Calculations on a SrAg2SeTe(11-20) slab [P3m1, trigonal] (t_film = 6.8 Å) with hybrid DFT (HSE06) yield a γ_surf of 0.4 J/m2.
With hybrid DFT (HSE06), we obtain for a Ti5TaRu6(001) slab [Immm, orthorhombic] (t_film = 6.5 Å) a vacuum work function of 4.6 eV.
Calculations on a neutral Mg-on-Sr antisite defect (Mg_Sr) in SrCaMgPSb [Cc, monoclinic] (periodic cell with 30 atoms) with DFT-PBEsol yield a calculated maximum gap around the Fermi energy of 0.807 eV and a calculated ε(lowest unoccupied) − ε(highest occupied) of 0.807 eV.
Calculations on Pd6CuAs [I4/mmm, tetragonal] with hybrid DFT (HSE06) (remark: doubtful: it includes the strain energy of another functional's geometry) yield an enthalpy of formation of -0.3 eV per atom.